CuMg4O5 (space group C2/m)
functional: r2SCAN+U
incompressibility: 162 GPa

Na2Mo3Te4 (space group P-1)
functional: r2SCAN meta-GGA
incompressibility: 26 GPa

Ca6O8Sn (space group Fm-3m)
functional: r2SCAN meta-GGA
incompressibility: 108 GPa

As2F6La6P (space group P-31m)
functional: r2SCAN meta-GGA
incompressibility: 83 GPa

GaPtSc (space group Pnma)
functional: r2SCAN meta-GGA
incompressibility: 135 GPa

AlGeNaTe4 (space group I-4)
functional: r2SCAN+rVV10
incompressibility: 20 GPa

AuBa2Cu4La (space group R-3m)
functional: r2SCAN meta-GGA
incompressibility: 45 GPa

Hf7N6Pt2 (space group P6_3/mmc)
functional: r2SCAN meta-GGA
incompressibility: 240 GPa